DFT results

low-density amorphous structure of InGaZnO$_{4}$ at 5.53 grams per cubic centimetre, O atom (bonded to 2 In and 1 Ga; 3.50 Å from the defect) at interstitial H (charge +1; as a hydroxyl; nearest metals Ga at 2.4 Å, Ga at 2.6 Å, Zn at 2.6 Å, Zn at 2.9 Å and Ga at 3.0 Å) | HSE06 on r²SCAN geometries (remark: such values missed their lab check; a learned potential made the glass) | C_Q (e²qQ/h) of ¹⁷O: 5.83 MHz